Computed values

With r2SCAN+rVV10, we obtain for an O atom (in C5H14NOSn; bonded to H and Sn, and to Zn of the surface; donating an H bond to O) of the adsorbed product of the step O-Sn(iPr)(NMe2)2* + H2O → O-Sn(iPr)(NMe2)(OH)* + HNMe2 (earlier: Sn(iPr)(NMe2)3 binds at O-H and loses NMe2 as HNMe2) on hydroxylated w-ZnO(0001) with a bridging OH coverage of 5.6 nm⁻² (θ = 0.92 nm⁻²) (remark: the slab has an unscreened polarization field; the product may have lower forms) a bond length O-H of 0.98 Å, a bond length O-Sn of 2.08 Å, a bond length O-Zn (to the surface) of 1.99 Å, a hydrogen-bond length from H to its acceptor (donated to O) of 1.90 Å and a height above the adsorbate-free surface's top heavy atom of 0.5 Å.
Calculations on the reaction O-H* + Ga(NMe2)3 → O-Ga(NMe2)2* + HNMe2 (first ligand exchange) on hydroxylated β-Ga$_2$O$_3$ substrate, (010) face, OH site density 5.8 nm^-2 (terminal) and 5.8 nm^-2 (bridging) (1.37 nm² surface cell) with r2SCAN+rVV10 (remark: a surface atom is also pulled from its site; other bonds change too) yield a length of the new Ga-O bond in the product of 1.95 Å.
With r2SCAN on HSE06 geometries, we obtain for a nearest-neighbor $\mathrm{O_{P}}$–$\mathrm{V_{Ga}}$ pair in zinc blende GaP (charge 0, spin 1, about C3v symmetry, nucleus: Ga with 4 P at 2.36 to 2.37 Å, 4.6 Å from the atom with the most spin, mean of 6 alike) (remark: the isotropic part lacks core polarization; in a test radical the isotropic part was over 25% off the all-electron value) an isotropic ⁶⁹Ga hyperfine coupling a of -4.99 MHz and an axial ⁶⁹Ga hyperfine coupling b (A∥ = a + 2b) of -0.18 MHz.
Calculations on the point defect $\mathrm{O_{i}}$ in NiSi$_2$ (Fm$\bar{3}$m, no. 225) (lowest-energy site, O coordinated by 2 Si and 1 Ni) with r²SCAN yield a Bader charge of O of -1.62 e and a Bader volume of O of 10.8 Å³.
Calculations on ZrBaO$_3$ (Pm$\bar{3}$m, no. 221) (cubic perovskite, uniaxial tension along [111], lateral stresses relaxed) with r²SCAN (remark: past the first instability in r2SCAN) yield a true tensile stress (at 22.5% tensile strain) of 37.8 GPa, a true tensile stress (at 25% tensile strain) of 40.6 GPa, a true tensile stress (at 27.5% tensile strain) of 43.2 GPa, a true tensile stress (at 30% tensile strain) of 45.5 GPa, a true tensile stress (at 32.5% tensile strain) of 47.6 GPa and a true tensile stress (at 35% tensile strain) of 49.4 GPa.
With r2SCAN on HSE06 geometries, we obtain for a nearest-neighbor $\mathrm{Ga_{Al}}$–$\mathrm{N_{O}}$ pair in theta-Al$_2$O$_3$ (charge 0, spin 1/2, on the Al site with 4 O at a mean 1.77 Å and the O site with 3 Al at a mean 1.79 Å, about C1 symmetry, nucleus: Al with 5 O at 1.88 to 2.02 Å and 1 N at 1.90 Å, 1.9 Å from the atom with the most spin) (remark: the isotropic part lacks core polarization) an isotropic ²⁷Al hyperfine coupling a of -30.9 MHz and an axial ²⁷Al hyperfine coupling b (A∥ = a + 2b) of 0.63 MHz.
With DD-PBE0 on HSE06 geometries, we obtain for a nearest-neighbor $\mathrm{B_{C}}$–$\mathrm{Ge_{Si}}$ pair in 4H-SiC (P6$_3$mc, no. 186) (4H, charge +1, S = 1, hexagonal Si site and quasi-cubic C site, approximately C1 symmetry) (remark: such values missed their lab check; the ground state is unsure; not corrected for spin contamination; values under 150 MHz may be the supercell's) a zero-field splitting D (spin-spin part only) of 2544 MHz and a size of the zero-field splitting E (spin-spin part only) of 24 MHz.
With r²SCAN, we obtain for a Ga atom (bonded to 4 O; to 5 O without the defect; 2.95 Å from the defect) at interstitial H (charge -1; as a hydroxyl; nearest metals Zn at 2.5 Å, Zn at 2.6 Å, In at 2.8 Å, Ga at 3.0 Å and In at 3.2 Å) in amorphous mixed oxide of indium, gallium and zinc in the atomic proportions 2:1:3 (remark: not checked against measurements; a learned potential made the glass; it may ionize in a larger cell; metals trap two of the electrons, and in HSE06 such forms are almost never as stable as charge +1; includes a lasting rearrangement of the glass; without the cell's charged background, about 0.2 eV higher per unit of positive charge; with the core hole its sign may differ) an initial-state Ga 1s binding-energy shift (relative to its element's mean in the defect-free film) of 0.26 eV and an initial-state Ga 1s binding-energy shift (relative to the same atom without the defect) of 0.37 eV.